Computed values

We ran PBEsol + Landauer transport on Sn segregated to the Σ3 (112)[11̄0] coherent twin STGB in body-centred cubic W (substituting for W, 8.13 solute atoms per nm²) (remark: the same calculation in r2SCAN missed its lab check on pure metals' clean boundaries; may not be converged) and found that its specific resistance added to the clean boundary's is 1.12 fΩ m², its specific resistance is 2.09 fΩ m², its mean electron reflection probability is 65.8 % and its Landauer conductance per area is 0.3152 ×10¹⁵ S/m².

When Al at the Σ9 (114)[1-10] symmetric tilt grain boundary in fcc Ir (substituting for Ir, 3.19 solute atoms per nm²) is calculated with PBEsol+SOC + Landauer transport (remark: the same calculation in r2SCAN missed its lab check on pure metals' clean boundaries; a lower structure may exist; may not be converged), the specific resistance added to the clean boundary's is 0.105 fΩ m², the specific resistance is 0.689 fΩ m², the mean electron reflection probability is 57.3 % and the Landauer conductance per area is 0.8319 ×10¹⁵ S/m².

We ran LAK + Landauer transport on zinc as an impurity at the Σ = 11 (332) symmetrical tilt boundary about [11̄0] in b.c.c. molybdenum (substituting for Mo, 1.07 solute atoms per nm²) (remark: the same calculation in r2SCAN missed its lab check on pure metals' clean boundaries; may not be converged) and found that its specific resistance added to the clean boundary's is -0.090 fΩ m², its specific resistance is 0.867 fΩ m², its mean electron reflection probability is 50.1 % and its Landauer conductance per area is 0.5777 ×10¹⁵ S/m².

We ran LAK + Landauer transport on Ta_Ni substitution at the Σ3 (111)[11̄0] STGB in CsCl-type NiAl (7.04 solute atoms per nm²) (remark: the same calculation in r2SCAN missed its lab check on pure metals' clean boundaries; the solute changed the boundary's structure; may not be converged) and found that its specific resistance added to the clean boundary's is 1.3 fΩ m², its specific resistance is 2.02 fΩ m², its mean electron reflection probability is 68.5 % and its Landauer conductance per area is 0.3389 ×10¹⁵ S/m².

We ran PBEsol + Landauer transport on magnesium at a Σ7 (321)[1̄11] symmetrical tilt grain boundary in face-centered cubic copper (substituting for Cu, 4.18 solute atoms per nm²) (remark: the same calculation in r2SCAN missed its lab check on pure metals' clean boundaries; the solute changed the boundary's structure; may not be converged) and found that its specific resistance added to the clean boundary's is -0.007 fΩ m², its specific resistance is 0.148 fΩ m², its mean electron reflection probability is 14.5 % and its Landauer conductance per area is 0.9795 ×10¹⁵ S/m².

When (111)-twinned MnP-type NiSi with Ni replaced by Al at the twin boundary (0.88 solute atoms per nm²) is calculated with LAK + Landauer transport (remark: the same calculation in r2SCAN missed its lab check on pure metals' clean boundaries; may not be converged), the specific resistance added to the clean boundary's is -0.080 fΩ m², the specific resistance is 1.55 fΩ m², the mean electron reflection probability is 48.5 % and the Landauer conductance per area is 0.3128 ×10¹⁵ S/m².

We ran LAK + Landauer transport on P substituting for Al at the Σ5 (210)[001] symmetric tilt grain boundary in CsCl-type RuAl (2.51 solute atoms per nm²) (remark: the same calculation in r2SCAN missed its lab check on pure metals' clean boundaries; may not be converged) and found that its specific resistance added to the clean boundary's is 0.53 fΩ m², its specific resistance is 2.48 fΩ m², its mean electron reflection probability is 76.7 % and its Landauer conductance per area is 0.3096 ×10¹⁵ S/m².

We ran LAK + Landauer transport on the hydrogen-containing Σ = 3 (112)[11̄0] symmetrical tilt boundary in face-centred cubic Al (interstitial, 1.28 solute atoms per nm²) (remark: the same calculation in r2SCAN missed its lab check on pure metals' clean boundaries; the solute changed the boundary's structure; may not be converged) and found that its specific resistance added to the clean boundary's is 0.011 fΩ m², its specific resistance is 0.361 fΩ m², its mean electron reflection probability is 33.4 % and its Landauer conductance per area is 0.9250 ×10¹⁵ S/m².

We ran LAK + Landauer transport on Ni in place of Ti at the (113) twin boundary in C54-phase TiSi₂ (1.4 solute atoms per nm², with a the shortest axis and c the longest) (remark: the same calculation in r2SCAN missed its lab check on pure metals' clean boundaries; may not be converged) and found that its specific resistance added to the clean boundary's is 0.090 fΩ m², its specific resistance is 1.75 fΩ m², its mean electron reflection probability is 51.4 % and its Landauer conductance per area is 0.2939 ×10¹⁵ S/m².

We ran PBEsol + Landauer transport on the Σ5 (310) symmetric tilt grain boundary about the [001] axis in L12 Al₃Sc, with W substituting for Al (0.95 solute atoms per nm²) (remark: the same calculation in r2SCAN missed its lab check on pure metals' clean boundaries; may not be converged) and found that its specific resistance added to the clean boundary's is 0.11 fΩ m², its specific resistance is 1.87 fΩ m², its mean electron reflection probability is 52.0 % and its Landauer conductance per area is 0.2789 ×10¹⁵ S/m².

When Mg solute at the (112̄3)[11̄00] STGB in hcp Ru (substituting for Ru, 3.63 solute atoms per nm²) is calculated with r2SCAN + Landauer transport (remark: this method missed its lab check on pure metals' clean boundaries; may not be converged), the specific resistance added to the clean boundary's is 0.067 fΩ m², the specific resistance is 0.717 fΩ m², the mean electron reflection probability is 55.5 % and the Landauer conductance per area is 0.7744 ×10¹⁵ S/m².

We ran r2SCAN + Landauer transport on Co at the (221)[11̄0] Σ9 STGB of fcc Rh (substituting for Rh, 4.62 solute atoms per nm²) (remark: this method missed its lab check on pure metals' clean boundaries; the functionals differ widely on the added resistance; what a magnetic solute adds depends strongly on the functional; may not be converged) and found that its specific resistance added to the clean boundary's is 0.067 fΩ m², its specific resistance is 0.472 fΩ m², its mean electron reflection probability is 51.6 % and its Landauer conductance per area is 1.093 ×10¹⁵ S/m².